Simulation summary

zincblende GeSi [F-43m], Ni substitutional on Si (Ni_Si) / DD-RSH-CAM (remark: less sure for a partly filled d or f shell; a charge may not be stable; this method missed its lab check) / (-1/-2) level relative to the valence band maximum 0.84 eV / (-1/-2) level's depth below the conduction band minimum 0.17 eV
beta-silicon nitride, C substitutional on N paired with a B substitutional on Si (C_N–B_Si), charge -1, spin 1/2, on the N site with 3 Si at a mean 1.73 Å, about Cs symmetry, nucleus: Si with 4 N at 1.71 to 1.75 Å, 4.1 Å from the atom with the most spin, mean of 2 alike / hybrid DFT (HSE06) (remark: the isotropic part lacks core polarization) / ²⁹Si principal hyperfine coupling constant (smallest in magnitude) -2.02 MHz / median-magnitude eigenvalue of A(²⁹Si) -2.18 MHz / largest-magnitude principal value of the ²⁹Si hyperfine tensor -3.45 MHz